PbFCl-type lanthanum fluorosulfide, temperature: 300, grain: 20, mass of: S, mass: 127.6 by Boltzmann equation in the hybrid HSE06, with S's mass set to 127.6 → HSE06 mean phonon thermal conductivity κ<sub>ph</sub> from the Boltzmann transport equation for 20 nm grains at 300 K with the mass of one atomic species altered 2.48 W/(m·K)
CrVO4-type indium vanadate, temperature: 300, grain: 20, mass of: In, mass: 24.3 by Boltzmann equation in the hybrid HSE06, with In's mass set to 24.3 → HSE06 mean phonon thermal conductivity κ<sub>ph</sub> from the Boltzmann transport equation for 20 nm grains at 300 K with the mass of one atomic species altered 5.99 W/(m·K)
Sr2Zr7O16 (R-3), temperature: 300, grain: 20, mass of: Sr, mass: 40.1 by Boltzmann equation in the hybrid HSE06, with Sr's mass set to 40.1 → HSE06 mean phonon thermal conductivity κ<sub>ph</sub> from the Boltzmann transport equation for 20 nm grains at 300 K with the mass of one atomic species altered 2.72 W/(m·K)
pyrochlore yttrium pyrogermanate, temperature: 300, grain: 20, mass of: Y, mass: 276.0 by Boltzmann equation in the hybrid HSE06, with Y's mass set to 276 → HSE06 mean phonon thermal conductivity κ<sub>ph</sub> from the Boltzmann transport equation for 20 nm grains at 300 K with the mass of one atomic species altered 2.57 W/(m·K)
baddeleyite-type niobium oxynitride, temperature: 300, grain: 20, mass of: Nb, mass: 180.9 by Boltzmann equation in the hybrid HSE06, with Nb's mass set to 180.9 → HSE06 mean phonon thermal conductivity κ<sub>ph</sub> from the Boltzmann transport equation for 20 nm grains at 300 K with the mass of one atomic species altered 7.07 W/(m·K)
triclinic WTe<sub>3</sub>O<sub>12</sub> (#2), temperature: 300, grain: 20, mass of: O, mass: 64.0 by Boltzmann equation in the hybrid HSE06, with O's mass set to 64 → HSE06 mean phonon thermal conductivity κ<sub>ph</sub> from the Boltzmann transport equation for 20 nm grains at 300 K with the mass of one atomic species altered 6.46 W/(m·K)
beta-platinum dioxide (#58), temperature: 300, grain: 20, mass of: O, mass: 64.0 by Boltzmann equation in the hybrid HSE06, with O's mass set to 64 → HSE06 mean phonon thermal conductivity κ<sub>ph</sub> from the Boltzmann transport equation for 20 nm grains at 300 K with the mass of one atomic species altered 9.37 W/(m·K)